Calculated properties

formula & space group & functional & remark & highest optical phonon frequency at Γ [1/cm] \\
\hline
CdSn4SeTe4 & I4mm, #107 & PET-MAD-S 1.6 (machine-learned potential) & without LO-TO splitting & 134 \\